First-principles data

r²SCAN+U gives the (100) surface of Ge3Mo2O9 [P-1] a specific surface energy of 1.31 J m-2.
HSE06 with spin-orbit coupling gives Ag2MgGeSe4 [P-42m, tetragonal] a difference between the direct and fundamental band gaps (HSE06+SOC) of 0.19 eV and a decrease in the HSE06 bandgap on including SOC of 0.09 eV.
r²SCAN predicts that the (001) surface of Lu2AgO3(OH) [P21/m] (against: InP) has an ionization potential (semilocal DFT) of 5.14 eV and an E_vac − E_CBM (semilocal DFT) of 2.03 eV.
r²SCAN gives MnPd3Zn2 [P2/m, monoclinic] a highest magnetic moment on any atom of 4.12 μ_B, a magnetization of 0.00 T, an absolute DOS spin polarization at EF of 0.00 % and a ferromagnetic stabilization energy relative to the lowest competing magnetic order of -104 meV per magnetic atom.
r²SCAN gives Mn2Pd7I [I4/mmm, tetragonal] a crystal density of 9.45 g cm⁻³, an energy relative to competing phases of 37 meV/atom, a cohesive energy of 3.96 eV per atom and a Fermi-level density of states of 0.78 per eV per atom.
r²SCAN gives B3S4F [P3121] a cell volume per atom of 27.5 A^3/atom.
HSE gives Y3ScO6 [Ia-3, cubic] a heat of formation of -3.70 eV per atom.
r²SCAN predicts that NaLa10Ni2Ru8Si8O [Amm2, orthorhombic] has a cell volume per atom of 22.1 A^3/atom.